Calculated properties

Compound	Symmetry	Case	Method	Calculated electronic band gap [eV]
Sn2S2SeTe	P3m1	on the lattice of Mo2S2SeTe	rVV10	0.00
ordered Sn0.5Ge0.5O2	Cmmm, #65	+0.5% isotropic strain within the (001) plane	LDA	0.82